DFT results

1. a rearranged form of amorphous HfO2 with F, after adsorbing 5.0 HF per nm², 1.20 nm² cell: HSE06//r2SCAN+rVV10 (remark: a rebuilt layer, which a real surface needn't reach; one patch of a glass that a learned potential made) change in the vacuum level from the unmodified surface, with potentials aligned deep in the slab -0.06 eV
2. In-Ga-Zn oxide (amorphous, 3:1:1 metal atomic ratio), In atom (bonded to 6 O; 3.81 Å from the defect) at an O vacancy holding one H (charge -1; as H on metal; the missing O was bonded to 2 In and 2 Zn; nearest metals Ga at 1.6 Å, In at 1.6 Å, Zn at 2.1 Å, Ga at 3.2 Å and Zn at 3.4 Å): r²SCAN (remark: not checked against measurements; a learned potential made the glass; it may ionize in a larger cell; metals trap two of the electrons, and in HSE06 such forms are almost never as stable as charge +1; without the cell's charged background, about 0.2 eV higher per unit of positive charge; with the core hole its sign may differ) In 1s binding energy shift in the initial-state approximation, relative to the In mean in the pristine film -0.11 eV, initial-state contribution to the In 1s binding energy shift, referenced to the same atom with no defect present -0.03 eV